* monoclinic Ag<sub>4</sub>SiGeTe<sub>6</sub> in Cm: B3PW91 calculated E<sub>gap</sub> 1.3 eV
* Ba2Pd4SbBi3 in C222, Si substituting for Bi (4-fold site), 1 in 9: r²SCAN+SOC (remark: doubtful: it includes the strain energy of another functional's geometry) substitution energy E<sub>sub</sub> -0.2 eV
* monoclinic La<sub>3</sub>GaO in C2/m: MACE-MPA-0 (machine-learned potential) volume 29 Å3/atom
* monoclinic La<sub>3</sub>Rh<sub>2</sub>In<sub>3</sub> in C2/m, (010) slab, thickness t = 11.9 Å: HSEsol work function Φ 3.5 eV